Computed values

compound  space group  case  functional  average DOS within approximately ±0.2 eV of the Fermi level [states/eV per atom]
Sr-Ag compound SrAg2  Imma  -  AM05  0.361
cubic palladium diselenide  -  (100) facet, 12.4 Å thin film  DFT (r2SCAN)  0.422